Simulation summary

Calculations on ZnFeInO4 (space group P2/m) with r²SCAN+U yield a largest atomic magnetic moment of 3.84 μB, a magnetization of 0.00 T and a FM stabilisation energy against the most favourable competing order of -114.3 meV per magnetic atom.
With r²SCAN, we obtain for rhombohedral InMoO3 (space group R3c) a largest atomic magnetic moment of 1.64 μB, a magnetization of 0.00 T and a FM stabilisation energy against the most favourable competing order of -29 meV per magnetic atom.
With r²SCAN, we obtain for orthorhombic Mn4Nb8O7 (space group Cmmm) a largest atomic magnetic moment of 3.39 μB, a magnetization of 0.00 T, an abs((N_↑ − N_↓)/(N_↑ + N_↓)) at E_F of 0.00 % and a FM stabilisation energy against the most favourable competing order of -172 meV per magnetic atom.
Calculations on monoclinic Cr2IrSe5 (space group P2/c) with r²SCAN+rVV10 yield a largest atomic magnetic moment of 2.98 μB, a magnetization of 0.44 T and an abs((N_↑ − N_↓)/(N_↑ + N_↓)) at E_F of 16 %.